With AM05, we obtain for Ca3FeN3 in P63/m (+1% biaxial strain in the (0001) plane) a net moment of 0.00 μB/atom.
With PBE, we obtain for Hf₄FeSb₂ in I4/mcm, tetragonal a net moment of 0.08 μB/atom.
Calculations on cubic LaFeO3 in Pm-3m with PW91 yield a net moment of 0.57 μB/atom. When LaFeO3 (orthorhombic perovskite, Pnma) is measured, the saturation moment per atom is 0.0088 μB (single crystal, in a saturating field, weak ferromagnetic moment of canted antiferromagnet).
With HSE06, we obtain for LiCrPBr in P3m1, trigonal (+1.5% biaxial strain in the (0001) plane) a net moment of 0.75 μB/atom.
With r2SCAN, we obtain for RuNbO4 in Cmmm a net moment of 0.20 μB/atom.
With AM05, we obtain for RuCo₂ in P-3m1, trigonal a net moment of 0.99 μB/atom.
With PBE, we obtain for Fe₅Co₂Ni₃ in P2/m, monoclinic (+2% uniaxial strain along [010]) a net moment of 1.77 μB/atom.
With PBEsol, we obtain for NiCo₉Al₂ in P-3m1, trigonal (at 2.5 GPa) a net moment of 1.09 μB/atom.
With PBEsol, we obtain for Ti₂CoCu in P4/mmm, tetragonal a net moment of 0.09 μB/atom.
Calculations on Ru₂ZrTiN₄ in Cmmm, orthorhombic (at 2 GPa) with LDA yield a net moment of 0.00 μB/atom.
Calculations on Fe₂InO₄ in R-3m, rhombohedral with PBEsol yield a net moment of 1.29 μB/atom.
With PBEsol, we obtain for FePtNi₂ in R-3m, rhombohedral (+1% uniaxial strain along [0001], other dimensions held) a net moment of 1.06 μB/atom.